Simulation summary

We ran r²SCAN+rVV10//rev-vdW-DF2 on CH3C(CH2)CH3 adsorbed on the Ni(111) surface (remark: the same calculation in rev-vdW-DF2 missed its lab check) and found that its binding energy to the surface (negative if bound) is -1.34 eV and its formation energy ΔE_f with respect to gaseous CH4 and H2 is 2.36 eV.
When an Al atom (in CH3Al; bonded to C, and to 3 O of the surface) of the adsorbed product of the step AlMe2* → AlMe* + Me* (earlier: AlMe3 monomer dissociates at its bond to Me) on clean anatase-TiO2(101) slab (surface coverage 0.86 nm⁻²) is calculated with HSE06 ΔSCF on r²SCAN+rVV10 geometries (remark: its lab check passed, but had no case like this; its calibration, in a metal, may not carry over; the product may have lower forms), the Al 2p3/2 binding energy (referenced to the vacuum level of the adsorbate-free surface, calibrated to one measured line) is 79.23 eV.
When vacant O site near the boundary between Al2O3 and GaN(0001) (1.1 Å into amorphous Al2O3 from interface 1 (Ga face, (0001), of GaN)) is calculated with HISS (remark: one site in one model; includes a wider rearrangement of the stack; a lower structure may be missing; the same calculation in HSE06 missed its lab check), the ε(+2/0) − E_VBM, GaN is 3.02 eV.
When a Zn atom (bonded to 4 O; 2.98 Å from the defect) at an O vacancy holding one H (charge -1; as H on metal; the missing O was bonded to 1 In, 1 Ga and 1 Zn; nearest metals Ga at 1.8 Å, Zn at 2.5 Å, In at 2.6 Å, Zn at 3.0 Å and In at 3.5 Å) in amorphous In-Ga-Zn-O (In:Ga:Zn = 4:2:3) is calculated with r²SCAN (remark: not checked against measurements; a learned potential made the glass; it may ionize in a larger cell; metals trap two of the electrons, and in HSE06 such forms are almost never as stable as charge +1; without the cell's charged background, about 0.2 eV higher per unit of positive charge; with the core hole its sign may differ), the initial-state chemical shift of the Zn 1s binding energy from its mean in the defect-free film is 0.47 eV and the change in the atom's initial-state Zn 1s binding energy on introducing the defect is 0.10 eV.